First-principles data

According to DFT (r2SCAN), neutral antisite As on the Co sublattice in skutterudite CoAs$_3$ (Co-rich environment, 32 atoms per supercell) (remark: doubtful: it includes the strain energy of another functional's geometry) has a defect formation enthalpy ΔH$_f$ of 3.56 eV. According to DFT-PBE, a neutral vacant C site (site 1 of 2) in W$_2$Nb$_3$C$_2$N$_3$ [P3m1] (40-atom host supercell, chemical potentials taken from the elemental phases) has a defect formation enthalpy ΔH$_f$ of 3.12 eV. According to PET-OMat-S (machine-learned potential), a neutral He interstitial defect in CuAu-type InCuSe$_2$ (32-atom host supercell, chemical potentials taken from the elemental phases) has a defect formation enthalpy ΔH$_f$ of 0.60 eV. According to DFT (LDA), a neutral Si-on-Ge antisite in GeSi3 [Cmcm] (32-atom cell, Si-rich) (remark: doubtful: it includes the strain energy of another functional's geometry) has a defect formation enthalpy ΔH$_f$ of 0.05 eV. At the MACE-MPA-0 (machine-learned potential) level, a neutral Cs vacancy defect in CsAuBr3 perovskite [I4/mmm, No. 139] (30-site supercell, all Δμ = 0 relative to the elemental phases) shows a defect formation enthalpy ΔH$_f$ of 3.94 eV. At the DFT-PBEsol level, a neutral O vacancy (site 3 of 3) in GeSi2O6 [C2] (36-atom cell, from the pure elements) shows a defect formation enthalpy ΔH$_f$ of 4.12 eV. According to DFT (r2SCAN), neutral antisite Si on the C sublattice in Ge$_2$SiC [P$\bar{4}$m2] (32-atom host supercell, chemical potentials taken from the elemental phases) has a defect formation enthalpy ΔH$_f$ of -1.65 eV. According to DFT-PBEsol, a neutral vacant P site in Ga$_3$P$_2$As [I$\bar{4}$m2] (30-atom host supercell, chemical potentials taken from the elemental phases) has a defect formation enthalpy ΔH$_f$ of 3.52 eV. At the SevenNet-0 (machine-learned potential) level, a neutral Cu interstitial in SnSi3CGe3 [R3m] (32-atom cell, from the pure elements) shows a defect formation enthalpy ΔH$_f$ of 1.41 eV. At the MACE-MPA-0 (machine-learned potential) level, neutral antisite Nb on the Ti sublattice in Al$_5$CuNbTi [P4/mmm] (32-atom host supercell, chemical potentials taken from the elemental phases) shows a defect formation enthalpy ΔH$_f$ of 0.07 eV. According to r2SCAN+rVV10, neutral antisite Mg on the Si sublattice in spinel Mg$_2$SiO$_4$ (56-atom host supercell, chemical potentials taken from the elemental phases) (remark: doubtful) has a defect formation enthalpy ΔH$_f$ of 7.47 eV. At the DFT-PBEsol level, a neutral vacant Sn site in SnP$_3$ [R$\bar{3}$m] (Sn-rich environment, 32 atoms per supercell) shows a defect formation enthalpy ΔH$_f$ of 1.18 eV. At the optB88-vdW level, neutral antisite Ru on the Ir sublattice (site 3 of 3) in Ir$_5$Ru$_3$ [Amm2] (Ir-rich environment, 32 atoms per supercell) (remark: doubtful: it includes the strain energy of another functional's geometry) shows a defect formation enthalpy ΔH$_f$ of -0.16 eV. According to DFT-PBEsol, neutral antisite Mn on the Rh sublattice in full-Heusler TiRh$_2$Mn (32-atom host supercell, chemical potentials taken from the elemental phases) has a defect formation enthalpy ΔH$_f$ of 1.24 eV. According to rVV10, a neutral vacant Se site (site 4 of 6) in Sn$_2$Ge$_2$SSe$_3$ [Pm] (32-atom host supercell, chemical potentials taken from the elemental phases) has a defect formation enthalpy ΔH$_f$ of 2.07 eV. At the DFT-PBE level, a neutral vacant O site (site 8 of 14) in SiO$_2$ [Cm] (O-rich environment, 36 atoms per supercell) (remark: doubtful) shows a defect formation enthalpy ΔH$_f$ of 5.10 eV.